Computed values

crystal; symmetry; method; result
Au1 Cs1 Se1 Te1 Zn1; C2/m; PET-MAD-S 1.6 (machine-learned potential); "G_H 8.20 GPa; Hill-averaged Young's modulus 21.66 GPa; highest Γ-point phonon frequency of the simulation cell 215.4 cm⁻¹; excess enthalpy over a mechanical mixture of Cmme CsAuZnSe2 and Cmme CsAuZnTe2 6.458 meV/atom; Poisson's ratio (Hill) 0.321; longitudinal wave velocity of the polycrystalline aggregate 2.236 km/s"
ScAgSe2; C2/m; PET-OMat-S+D3(BJ) (machine-learned potential); "G_H 17.97 GPa; Hill-averaged Young's modulus 48.37 GPa; highest Γ-point phonon frequency of the simulation cell 267.2 cm⁻¹; Poisson's ratio (Hill) 0.346; longitudinal wave velocity of the polycrystalline aggregate 3.657 km/s; S-wave velocity of the polycrystalline material 1.774 km/s"
Be1 Mg3 O4; I-42m; MACE-MPA-0 (machine-learned potential); "G_H 61.59 GPa; Hill-averaged Young's modulus 159.9 GPa; second-order elastic constant C11 181.6 GPa; second-order elastic constant C12 106.9 GPa; second-order elastic constant C13 112.6 GPa; second-order elastic constant C33 163.1 GPa"
Sn5Ge4Si; Imm2; GFN1-xTB (tight binding); "G_H 20.18 GPa; Hill-averaged Young's modulus 54.88 GPa; Poisson's ratio (Hill) 0.360; estimated Vickers hardness (empirical correlation) 3.047 GPa; longitudinal wave velocity of the polycrystalline aggregate 4.133 km/s; S-wave velocity of the polycrystalline material 1.935 km/s"
Nb3 Ta2 W1; Amm2; PET-MAD-S 1.6 (machine-learned potential); "G_H 31.29 GPa; Hill-averaged Young's modulus 86.99 GPa; Poisson's ratio (Hill) 0.390; longitudinal wave velocity of the polycrystalline aggregate 3.677 km/s; S-wave velocity of the polycrystalline material 1.561 km/s; Debye temperature from elastic wave velocities 201.3 K"
La4 N2 Te3; C2/c; PET-OMAD-S (machine-learned potential); "G_H 19.71 GPa; Hill-averaged Young's modulus 51.54 GPa; Poisson's ratio (Hill) 0.307; longitudinal wave velocity of the polycrystalline aggregate 3.349 km/s; S-wave velocity of the polycrystalline material 1.766 km/s; Debye temperature from elastic wave velocities 193.1 K"
Bi1 O1 Sr3; Pm-3m; PET-OMAD-S (machine-learned potential); "G_H 21.17 GPa; Hill-averaged Young's modulus 53.57 GPa; second-order elastic constant C11 57.32 GPa; second-order elastic constant C12 28.38 GPa; second-order elastic constant C44 27.32 GPa; Poisson's ratio (Hill) 0.265"
chalcopyrite CdGeP2; I-42d; DFT-r2SCAN; "G_H 39.22 GPa; Hill-averaged Young's modulus 100.1 GPa; second-order elastic constant C11 113.4 GPa; second-order elastic constant C12 53.97 GPa; second-order elastic constant C13 58.59 GPa; second-order elastic constant C33 100.6 GPa"
Ga1 Hf1 Ni6; P4/mmm; PET-OMat-S (machine-learned potential); "G_H 85.17 GPa; Hill-averaged Young's modulus 221.1 GPa; second-order elastic constant C11 260.9 GPa; second-order elastic constant C12 134.8 GPa; second-order elastic constant C13 150.5 GPa; second-order elastic constant C33 247.2 GPa"
Hf1 S5 Se1 Sn2; Cm; rVV10; "G_H 19.31 GPa; Hill-averaged Young's modulus 48.90 GPa; Poisson's ratio (Hill) 0.266"
SrLuO4; Cm; DFT-r2SCAN; "G_H 18.66 GPa; Hill-averaged Young's modulus 52.43 GPa; Poisson's ratio (Hill) 0.405; longitudinal wave velocity of the polycrystalline aggregate 4.278 km/s; S-wave velocity of the polycrystalline material 1.709 km/s; Debye temperature from elastic wave velocities 238.3 K"
SrRh2P2; P3221; DFT-PBEsol; "G_H 55.50 GPa; Hill-averaged Young's modulus 145.4 GPa; second-order elastic constant C11 188.0 GPa; second-order elastic constant C12 103.1 GPa; second-order elastic constant C13 86.81 GPa; second-order elastic constant C33 219.7 GPa"